| Formula | Symmetry | Method | Onset energy of fast electron-initiated impact ionization (G0W0) [eV] | Calculated G₀W₀ bandgap E$_{g}$ entering the impact ionisation rates [eV] | Fast impact ionisation onset E$_{onset}$ for holes (G₀W₀) [eV] | hot-electron lifetime 15 eV above the conduction band edge (G0W0) [fs] |
|---|---|---|---|---|---|---|
| MgAl$_{2}$Te$_{2}$S$_{2}$ | R$\bar{3}$m | G₀W₀@r2SCAN | 7.08 | 3.70 | 10.5 | 0.59 |